Computed values

When CuAuAl2S4 [I-42m] is calculated with HSE06, the calculated bandgap energy is 2.1 eV.